According to r2SCAN+rVV10, the reaction O-[C3H9Si]* + Hf(NEtMe)4 → O-Hf(NEtMe)3* + [C3H9Si]NEtMe (Hf(NEtMe)4 = tetrakis(ethylmethylamido)hafnium) at a full inhibitor layer of (dimethylamino)trimethylsilane (bound by SiMe3(NMe2) + H* → SiC3H9* + C2H7N; 2.5 per nm²), less one molecule per cell, on amorphous HfO2 with 6.7×10¹⁴ OH/cm² (cell footprint 1.19 nm²) (remark: one patch of a glass that a learned potential made; other bonds change too) has a reacting Si-N distance at the transition state of 1.97 angstrom, a reacting Hf-O distance at the transition state of 2.13 angstrom, a reacting Si-O distance at the transition state of 2.07 angstrom and a reacting Hf-N distance at the transition state of 2.22 angstrom.

At the r2SCAN+rVV10 level, the reaction O-[C4H12NSi]* + Ti(NMe2)4 → O-Ti(NMe2)3* + [C4H12NSi]NMe2 (Ti(NMe2)4 = tetrakis(dimethylamido)titanium) at a full inhibitor layer of bis(dimethylamino)dimethylsilane (bound by SiMe2(NMe2)2 + H* → SiC4H12N* + C2H7N; 2.1 per nm²) on amorphous SiO2 with 4.1×10¹⁴ OH/cm² (cell footprint 1.45 nm²) (remark: an unconfirmed saddle; one patch of a glass that a learned potential made; the slab has a lower form) shows a reacting Si-N distance at the transition state of 2.42 angstrom, a reacting Ti-O distance at the transition state of 3.61 angstrom, a reacting Si-O distance at the transition state of 1.76 angstrom and a reacting Ti-N distance at the transition state of 2.04 angstrom.

According to r2SCAN+rVV10, the reaction SiH3(NiPr2) → SiH3* + NiPr2* (SiH3(NiPr2) = (diisopropylamino)silane) at a full inhibitor layer of butanethiol (bound by BuSH → C4H9* + S* + ½ H2; 2.7 per nm²) on W (110), bare (cell footprint 1.48 nm²) (remark: an unconfirmed saddle; the inhibitors move aside, over an unknown barrier) has a reacting Si-N distance at the transition state of 2.56 angstrom, a reacting Si-W distance at the transition state of 2.43 angstrom and a reacting N-W distance at the transition state of 2.17 angstrom.

According to r2SCAN+rVV10, the reaction O-[C3H9Si]* + Hf(NMe2)4 → O-Hf(NMe2)3* + [C3H9Si]NMe2 (Hf(NMe2)4 = tetrakis(dimethylamido)hafnium) at a full inhibitor layer of (dimethylamino)trimethylsilane (bound by SiMe3(NMe2) + H* → SiC3H9* + C2H7N; 3.4 per nm²), less one molecule per cell, on amorphous TiO2 with 4.1×10¹⁴ OH/cm² (cell footprint 1.46 nm²) (remark: an unconfirmed saddle; one patch of a glass that a learned potential made) has a reacting Si-N distance at the transition state of 2.49 angstrom, a reacting Hf-O distance at the transition state of 2.42 angstrom, a reacting Si-O distance at the transition state of 1.80 angstrom and a reacting Hf-N distance at the transition state of 2.14 angstrom.